Ag7Au2Cu [Pm, #6]; r2SCAN+SOC (remark: doubtful: it includes the strain energy of another functional's geometry); E_mix (ref. Ag9Cu and Au9Cu, both P2/m) -35.95 meV atom⁻¹